{"formula": "Cu(111) (clean surface)", "case": "inhibitor layer of acetic acid (bound by AcOH → C2H3O2* + ½ H2), 1.48 nm² cell, 0.7 molecules per nm²", "xc": "r2SCAN+rVV10", "vacuum level relative to the Fermi level, E_vac − EF [eV]": 4.63}
{"formula": "hexagonal Ru (elemental ruthenium)", "sg": "P63/mmc", "case": "free-standing (10-10) slab, 0.7 nm thick,, 6 atomic layers, both faces Ru-terminated and cut 0.78 Å above the next layer, with 8.7 Cl atoms/nm² adsorbed in an ordered layer on the top face", "xc": "r2SCAN", "remark": "this method missed its lab check on elements' work functions; magnetic here, unlike the bulk, perhaps spuriously", "WF (avg. of top and bottom faces) [eV]": 5.02}
{"formula": "tetragonal WSi2 (tungsten silicide)", "sg": "I4/mmm", "case": "free-standing (110) slab, 1.14 nm thick,, 5 atomic layers", "xc": "PBEsol on rescaled r2SCAN geometries", "remark": "this method missed its lab check on elements' work functions", "workfunction ϕ [eV]": 4.37}
{"formula": "Al", "sg": "Fm-3m", "case": "free-standing 1.27 nm diameter [100] nanowire, 32 atoms per repeat", "xc": "PBEsol on rescaled r2SCAN geometries", "remark": "this method missed its lab check on elements' work functions", "workfunction ϕ [eV]": 4.25}
{"formula": "atomic Br adlayer on Rh(111)", "case": "1.01 nm² cell", "xc": "rev-vdW-DF2", "work function Φ at 1.0 nm⁻² [eV]": 5.25, "mean net charge per adsorbate from Bader analysis, coverage 1.0 per nm² [e]": -0.23, "work function Φ at 3.0 nm⁻² [eV]": 4.99, "mean net charge per adsorbate from Bader analysis, coverage 3.0 per nm² [e]": -0.24, "work function Φ at 4.0 nm⁻² [eV]": 4.89, "mean net charge per adsorbate from Bader analysis, coverage 4.0 per nm² [e]": -0.24}
{"formula": "cubic IrAl", "sg": "Pm-3m", "case": "free-standing (110) slab, 0.64 nm thick,, 3 atomic layers, with 7.9 O atoms/nm² adsorbed in an ordered layer on the top face", "xc": "r2SCAN", "remark": "this method missed its lab check on elements' work functions", "WF (avg. of top and bottom faces) [eV]": 5.49}
{"formula": "an adlayer of CH3C on Si-terminated tetragonal MoSi2(112)", "case": "1.24 nm² cell", "xc": "rev-vdW-DF2", "remark": "lies above a mixture of thinner and denser layers in rev-vdW-DF2", "work function Φ at 4.0 nm⁻² [eV]": 3.98, "mean net charge per adsorbate from Bader analysis, coverage 4.0 per nm² [e]": -1.65}
{"formula": "Al(CH3) adlayer on the Al-terminated θ-CuAl2(001) surface", "case": "1.46 nm² cell", "xc": "rev-vdW-DF2", "remark": "the surface itself rearranges", "work function Φ at 5.5 nm⁻² [eV]": 4.52, "mean net charge per adsorbate from Bader analysis, coverage 5.5 per nm² [e]": 0.07, "work function Φ at 6.8 nm⁻² [eV]": 4.48, "mean net charge per adsorbate from Bader analysis, coverage 6.8 per nm² [e]": 0.07, "work function Φ at 8.2 nm⁻² [eV]": 4.41, "mean net charge per adsorbate from Bader analysis, coverage 8.2 per nm² [e]": 0.05}
{"formula": "adsorbed CH3CH(CH3)O on the N/Ti-terminated (100) surface of TiN", "case": "1.07 nm² cell", "xc": "rev-vdW-DF2", "work function Φ at 5.6 nm⁻² [eV]": 3.19, "mean net charge per adsorbate from Bader analysis, coverage 5.6 per nm² [e]": -0.54, "work function Φ at 6.5 nm⁻² [eV]": 3.19, "mean net charge per adsorbate from Bader analysis, coverage 6.5 per nm² [e]": -0.53}
{"formula": "(110) face of Mo carrying half a monolayer of O adatoms in threefold hollows with 2×1 periodicity, following adsorptive uptake of 3.6 Cl per nm²", "case": "1.12 nm² cell", "xc": "RPBE//r2SCAN+rVV10", "remark": "a rebuilt layer, which a real surface needn't reach; r2SCAN+rVV10 missed its lab check on level shifts", "electronic work function [eV]": 5.03, "ΔWF vs. unmodified surface [eV]": 0.13}
{"formula": "palladium film strained to the in-plane lattice constant of bare, titanium-terminated TiN(111)", "case": "3 monolayers", "xc": "r2SCAN+rVV10", "remark": "the slab's magnetism may be an artefact", "electronic work function (EWF) [eV]": 5.14, "shortest distance between the first layer and substrate Ti atoms [Å]": 2.66, "average Bader charge of the first-layer atoms [e]": -0.60, "abs(μ_spin) per atom (Hirshfeld, top layer) [μB]": 0.31, "d-band center of the top layer relative to the Fermi level [eV]": -1.54}
{"formula": "Ir(211) bearing an EtCp adlayer", "case": "1.82 nm² cell", "xc": "rev-vdW-DF2", "remark": "a forced packing, past saturation", "work function Φ at 3.8 nm⁻² [eV]": 3.94, "mean net charge per adsorbate from Bader analysis, coverage 3.8 per nm² [e]": -0.23, "work function Φ at 4.4 nm⁻² [eV]": 3.72, "mean net charge per adsorbate from Bader analysis, coverage 4.4 per nm² [e]": -0.21}
{"formula": "cubic NiAl (nickel monoaluminide)", "sg": "Pm-3m", "case": "free-standing (100) slab, 0.72 nm thick,, 5 atomic layers, both faces Al-terminated, with 6.1 Cl atoms/nm² adsorbed in an ordered layer on the top face", "xc": "PBEsol on rescaled r2SCAN geometries", "remark": "this method missed its lab check on elements' work functions", "WF (avg. of top and bottom faces) [eV]": 4.70}
{"formula": "epitaxial Pd film lattice-matched in plane to bare Ta-terminated θ-TaN(0001)", "case": "1 monolayer", "xc": "r2SCAN+rVV10", "remark": "the slab's magnetism may be an artefact", "electronic work function (EWF) [eV]": 3.71, "shortest distance between the first layer and substrate Ta atoms [Å]": 2.68, "average Bader charge of the first-layer atoms [e]": -0.53, "abs(μ_spin) per atom (Hirshfeld, top layer) [μB]": 0.00, "d-band center of the top layer relative to the Fermi level [eV]": -2.83}
{"formula": "adsorbed C2H5 on the Al/Co-terminated (110) surface of CoAl", "case": "0.91 nm² cell", "xc": "rev-vdW-DF2", "work function Φ at 4.4 nm⁻² [eV]": 3.67, "mean net charge per adsorbate from Bader analysis, coverage 4.4 per nm² [e]": -0.57, "work function Φ at 5.5 nm⁻² [eV]": 3.80, "mean net charge per adsorbate from Bader analysis, coverage 5.5 per nm² [e]": -0.47, "work function Φ at 6.6 nm⁻² [eV]": 3.94, "mean net charge per adsorbate from Bader analysis, coverage 6.6 per nm² [e]": -0.48}
{"formula": "initially bare Ni(111), after adsorbing 4.8 H per nm²", "case": "0.62 nm² cell", "xc": "RPBE//r2SCAN+rVV10", "remark": "its electronic state is in doubt; r2SCAN+rVV10 missed its lab check on level shifts", "electronic work function [eV]": 4.96, "ΔWF vs. unmodified surface [eV]": 0.04}